Computed values

a shorted capacitor of wurtzite Al0.67Sc0.33N (0001) between Ru(0001) electrodes, 8 cation planes thick, ordered alloy with zigzag chains of the rarer cation, hcp Ru strained to fit the film, abrupt single-domain model, with 1/3 N removed for each outermost cation at its top interface by TASK on r2SCAN+rVV10 geometries (remark: not checked against measurements; such voltages were far off in lab checks, mostly with the wrong sign) => built-in potential at zero displacement field (top minus bottom electron barrier) -0.56 V
IrAl(001)/PbZr₀.₅Ti₀.₅O₃(001)/IrAl(001) capacitor (P4mm film, Ir-terminated electrodes) under short-circuit boundary conditions, 16 cation planes thick, ending in (Zr,Ti)O2 below and PbO above, ordered alloy, CsCl-type IrAl strained to fit the film, abrupt single-domain model by RPBE on r2SCAN+rVV10 geometries (remark: not checked against measurements; the electrode is strained by up to 5.7%; sensitive to the k-mesh; carriers spilled into the film in r2SCAN+rVV10, so barriers and fields reflect a pinned band edge, not the interface; such voltages were far off in lab checks, mostly with the wrong sign) => built-in potential at zero displacement field (top minus bottom electron barrier) 0.74 V
a shorted capacitor of polar (Pca21) Hf0.5Zr0.5O2 (001) between O-ended RuO2(100) electrodes, 8 cation planes thick, ordered alloy, rutile RuO2 strained to fit the film, abrupt single-domain model, polarization counted from cubic fluorite, with 1/2 O removed and 1/2 N added for each outermost cation at its top interface by PBEsol on r2SCAN+rVV10 geometries (remark: not checked against measurements; an electrode reconstructed; sensitive to spin; such voltages were far off in lab checks, mostly with the wrong sign) => built-in potential at zero displacement field (top minus bottom electron barrier) -0.69 V
a shorted capacitor of polar (Pca21) Hf0.5Zr0.5O2 (111) between Pt(111) electrodes, 6 cation planes thick, ordered alloy, fcc Pt strained to fit the film, abrupt single-domain model, polarization counted from cubic fluorite, with Si in place of all the outermost cations at its top interface by RPBE on r2SCAN+rVV10 geometries (remark: not checked against measurements; an electrode reconstructed; rough, as the potential in the film isn't linear; such voltages were far off in lab checks, mostly with the wrong sign) => built-in potential at zero displacement field (top minus bottom electron barrier) 0.56 V
a shorted capacitor of wurtzite AlN (0001) between Pt(111) electrodes, 8 cation planes thick, fcc Pt strained to fit the film, single domain, with 1/3 F added for each outermost cation at its top interface by PBEsol on r2SCAN+rVV10 geometries (remark: not checked against measurements; an electrode reconstructed; an interface reacted; such voltages were far off in lab checks, mostly with the wrong sign) => built-in potential at zero displacement field (top minus bottom electron barrier) -0.47 V
shorted capacitor of wurtzite Al0.67Sc0.33N (0001) on Al(111) and under Ru(0001), 8 cation planes thick, ordered alloy with zigzag chains of the rarer cation, fcc Al and hcp Ru strained to fit the film, abrupt single-domain model by r2SCAN+rVV10 (remark: not checked against measurements; an electrode reconstructed; such voltages were far off in lab checks, mostly with the wrong sign) => built-in potential at zero displacement field (top minus bottom electron barrier) 0.51 V
NiAl(001)/PbTiO₃(001)/NiAl(001) capacitor (P4mm film, Ni-terminated electrodes) under short-circuit boundary conditions, 16 cation planes, TiO₂/PbO terminated (bottom/top), CsCl-type NiAl electrodes strained to the film, abrupt monodomain model by PBEsol on r2SCAN+rVV10 geometries (remark: not checked against measurements; carriers spilled into the film in r2SCAN+rVV10, so barriers and fields reflect a pinned band edge, not the interface; such voltages were far off in lab checks, mostly with the wrong sign) => built-in potential at zero displacement field (top minus bottom electron barrier) 0.49 V
shorted Pt(111)/w-Al₀.₆₇Sc₀.₃₃N(0001)/Au(111) stack, listed bottom/film/top, 8 cation planes thick, ordered alloy with zigzag chains of the rarer cation, fcc Pt and fcc Au strained to fit the film, abrupt single-domain model by r2SCAN+rVV10 (remark: not checked against measurements; such voltages were far off in lab checks, mostly with the wrong sign) => built-in potential at zero displacement field (top minus bottom electron barrier) -0.06 V
capacitor at V = 0 (film: wurtzite Al₀.₆₇Sc₀.₃₃N (0001), both electrodes: TiN (111) with Ti termination), 8 cation planes thick, ordered alloy with zigzag chains of the rarer cation, rock-salt TiN strained to fit the film, single domain, with 1/3 F added for each outermost cation at its top interface by PBEsol on r2SCAN+rVV10 geometries (remark: not checked against measurements; the electrode is strained by up to 5.6%; an interface reacted; a band edge is near the Fermi level in r2SCAN+rVV10, so carriers may spill into the film; such voltages were far off in lab checks, mostly with the wrong sign) => built-in potential at zero displacement field (top minus bottom electron barrier) -0.39 V